{"compound": "RbCdZrF₇", "space_group": "Cmcm", "system": "bismuth replacing cadmium (Bi_{Cd}), 1 of 4 replaced", "method": "r²SCAN", "a-axis length [angstrom]": 6.867, "lattice parameter b [angstrom]": 11.19, "length of lattice vector c [angstrom]": 8.694, "average distance from the dopant site to its 7 nearest neighbors [angstrom]": 2.464, "ΔV_atom/V_atom [%]": 3.522}